Simulation summary

crystal, space group, theory, E_f [eV atom⁻¹]
V5W4, P-3m1, HSE, -0.08
beryllium selenide, P3̄m1, PET-MAD-S 1.6+D3(BJ) (machine-learned potential), -0.83